First-principles data

| Formula | System | Method | Remark | Result |
|---|---|---|---|---|
| α-cristobalite SiO2(101) with 4.9 single silanols per nm² | etch step (*O)2SiF2 + MeOH(g) → (*O)SiF2(OCH3) + *OH (MeOH breaking the Si-O back bond; once the site has reacted with 1 HF), 1.63 nm² cell | r2SCAN+rVV10 | this method missed its lab check on barriers; a higher saddle may lie on the way | activation barrier (from the adsorbed state) 1.21 eV; transition-state energy (relative to the separated reactants) 0.40 eV; reverse barrier 0.52 eV |
| Si(100) (2×1) reconstructed surface with every dimer atom capped by one H | reaction Si-H* + HfCp(NMe2)3 → Si-Hf(C5H5)(NMe2)2* + HNMe2 (HfCp(NMe2)3 = (cyclopentadienyl)tris(dimethylamido)hafnium), cell footprint 1.18 nm² | rev-vdW-DF2//r2SCAN+rVV10 | r2SCAN+rVV10 missed its lab check on barriers | activation barrier (from the adsorbed state) 0.57 eV; transition-state energy (relative to the separated reactants) -0.07 eV |